Compound, Case, Theory, Remark, Result
surface dissociation step Al(CH3)Cl2* + * → Al(CH3)Cl* + Cl* on Al/Ni-terminated NiAl(110), -, optB88-vdW//rev-vdW-DF2, this method puts whole depositions too far uphill, reaction energy with each species adsorbed separately 0.36 eV
Ru(0001) (clean surface), "reaction [C4H9S]* + AlMe2(OiPr) → Me* + [C4H9S]AlMe(OiPr) (AlMe2(OiPr) = isopropoxodimethylaluminium) at a full inhibitor layer of butanethiol (bound by BuSH → C4H9S* + ½ H2; 5.7 per nm²), simulation cell cross-section 1.57 nm²", optB88-vdW//r²SCAN+rVV10, not checked against measurements, reaction energy between isolated reactants and isolated products 1.76 eV
reaction Ta(N(CH3)2)4(NH3)* → Ta(N(CH3)2)4* + NH3* on N-terminated ε-TaN(10-11), -, RPBE//rev-vdW-DF2, this method puts whole depositions too far uphill, reaction energy with each species adsorbed separately -1.95 eV
bare W(110), "reaction RuCpEt(CO)2 → Ru(C5H5)Et(CO)* + CO* (RuCpEt(CO)2 = dicarbonyl(cyclopentadienyl)(ethyl)ruthenium), 1.13 nm² cell", optB88-vdW//r²SCAN+rVV10, not checked against measurements, reaction energy from the separated reactants to the adsorbed products -4.16 eV
reaction of adsorbed cyclo[C(O)CH2CH2CHCHCH2CH2CH] with adsorbed O to adsorbed cyclo[C(O)CH2CHCHCHCH2CH2CH] and OH on Cu(111), -, optB88-vdW//rev-vdW-DF2, not checked against measurements, reaction energy with each species adsorbed separately -0.11 eV
Mo(110) (clean surface), "reaction BuSH → C4H9S* + H* (by C-H scission; BuSH = butanethiol), simulation cell cross-section 1.12 nm²", rev-vdW-DF2//r²SCAN+rVV10, not checked against measurements, reaction energy from the separated reactants to the adsorbed products -2.12 eV
"bare p(2×2) reconstruction of Ge(100), dimers buckled", "reaction Hf(NMe2)3* → Hf(NMe2)2* + NMe2* (further dissociation; following Hf(NMe2)4 → Hf(NMe2)3* + NMe2*; the grafted Hf is bonded to three Ge of the surface), periodic surface cell, 1.28 nm²", RPBE//r²SCAN+rVV10, not checked against measurements, "reaction energy ΔE 2.13 eV; E_rxn to the product, at the best site located 1.42 eV"
surface dissociation step SiH2I2* + * → SiH2I* + I* on Co/Si-terminated CoSi(100), -, rev-vdW-DF2, not checked against measurements; an adsorbate has partly split, reaction energy with each species adsorbed separately -0.47 eV
α-cristobalite SiO2(101) with 4.9 single silanols per nm², "etch step (*O)3Zr(OH) + HF(g) → (*O)3ZrF + H2O(g) (HF replacing OH; Zr in place of the reacting Si atom), 1.63 nm² cell", HSE06-D3(BJ)//r²SCAN+rVV10 with a ωB97M-V cluster correction, not checked against measurements, ΔE_rxn with reactants and products at infinite separation -0.53 eV; energy change on forming the adsorbed products from the separated reactants -1.21 eV; energy required to desorb the volatile reaction product 0.68 eV
the reaction CH3NCN* → CH3N* + CN* on Si-terminated CoSi2(111), -, rev-vdW-DF2, not checked against measurements, reaction energy with each species adsorbed separately 0.46 eV
OH-terminated amorphous Ta2O5 (4.7 OH nm⁻²), "reaction Ru(tmm)(CO)3 → Ru(tmm)(CO)2* + CO (Ru(tmm)(CO)3 = tricarbonyl(trimethylenemethane)ruthenium) at a full inhibitor layer of acetic acid (bound by AcOH + OH* → C2H3O2* + H2O; 3.9 per nm²), simulation cell cross-section 1.27 nm²", HSE06-D3(BJ)//r²SCAN+rVV10, not checked against measurements; one patch of a glass that a learned potential made; the reference layer relaxed to a lower form; the slab has a lower form, reaction energy from the separated reactants to the adsorbed products 0.35 eV
otherwise clean Si(001)-2×1 with one C atom substituted at the nearest equivalent top-layer site that is not bonded to the site, "reaction Cl* + H* → HCl(g) (recombinative desorption) at the two atoms of one dimer (Si-Cl and Si-H), periodic surface cell, 2.36 nm²", rev-vdW-DF2//r²SCAN+rVV10, not checked against measurements, reaction energy with products at infinite separation 2.68 eV
surface dissociation step SiCl3F* + * → SiCl2F* + Cl* on Ni/Si-terminated NiSi(111), -, r²SCAN+rVV10//rev-vdW-DF2, not checked against measurements, reaction energy with each species adsorbed separately -1.57 eV
the reaction Ti(C2H5)F3* + H* → TiF3* + C2H6* on Al-terminated Al3Ti(110), -, r²SCAN+rVV10//rev-vdW-DF2, this method puts whole depositions too far uphill; may include the slab's own magnetism, reaction energy with each species adsorbed separately 0.03 eV
surface dissociation step AlCl3* + * → AlCl2* + Cl* on Al/Co-terminated CoAl(110), -, r²SCAN+rVV10//rev-vdW-DF2, this method puts whole depositions too far uphill; the slab's lower magnetic state isn't used, reaction energy with each species adsorbed separately -0.63 eV
the reaction Ir(EtCp)(CO)2* → Ir(CO)2* + (EtCp)* on Ir(111), -, rev-vdW-DF2, this method puts whole depositions too far uphill, reaction energy with each species adsorbed separately -0.22 eV